Simulation summary

| formula | case | theory | remark | Fermi contact hyperfine constant for ¹⁹F [MHz] | anisotropic ¹⁹F hyperfine constant b (A∥ = a + 2b) [MHz] |
|---|---|---|---|---|---|
| tetragonal SrTiO3 | complex formed by substitutional magnesium on the titanium site and substitutional fluorine on the oxygen site (MgTi–FO), charge 0, spin 1/2, on the O site with 4 Sr and 2 Ti at a mean 2.49 Å, about C1 symmetry, nucleus: F with 1 Mg at 2.02 Å, 1 Ti at 2.13 Å and 2 Sr at 2.63 Å, part of the defect, 2.84 Å from the atom with the most spin | PBEsol on HSE06 geometries | this charge is never the stable one; some of the distortion may be the host's own; in a test radical the isotropic part was over 25% off the all-electron value | -5.57 | 1.08 |
| θ-Al2O3 | complex formed by a vacant oxygen site and substitutional fluorine on the oxygen site (VO–FO), charge 0, spin 1/2, on the O site with 3 Al at a mean 1.83 Å and the O site with 3 Al at a mean 1.79 Å, about C1 symmetry, nucleus: F with 3 Al at 1.92 to 2.14 Å, part of the defect, 2.14 Å from the atom with the most spin | PBEsol on HSE06 geometries | in a test radical the isotropic part was over 25% off the all-electron value | 318 | 21.4 |